First-principles data

Task: estimate the MS-B86bl result for Ir at the Rh position in Hf₃Rh₂Co in P4/mmm (12.5% Ir-doped) (remark: doubtful).
Answer: net spin magnetisation per cell 5.548 μ_B

Task: estimate the PBEsol result for the neutral At vacancy in Ca₂SbAt in R3̄m (simulation box of 28 atoms).
Answer: net spin magnetisation per cell 1.001 μ_B and max. atomic spin moment ms 0.016 μ_B

Task: estimate the AM05 result for W substituting for V in ZrV2O7 in Pa-3 (1 in 8) (remark: doubtful).
Answer: net spin magnetisation per cell 0.221 μ_B and max. atomic spin moment ms 0.098 μ_B

Task: estimate the PBEsol result for Si at the O position (6-fold site) in Ba₃SrNb₂O₉ in P3̄m1 (1 out of 18) (remark: doubtful: the moment doesn't fit the electron count, so bands are partly filled on this k-mesh).
Answer: net spin magnetisation per cell 0.625 μ_B and max. atomic spin moment ms 0.237 μ_B